Computed values

[HSE06] Cd₅HgS₃Te₃ [Cm, #8]: calculated bandgap energy = 1.11 eV
[HSE06+D3(BJ)] O₃S [P2₁/c, #14], ε_biax = +2% in the (001) plane: calculated bandgap energy = 7.42 eV
[HSE06] SnGe3S2Te2 [R-3m]: calculated bandgap energy = 0.37 eV
[PBE0] C₅₀H₆₀N₄S₂ [P-1, #2]: calculated bandgap energy = 1.68 eV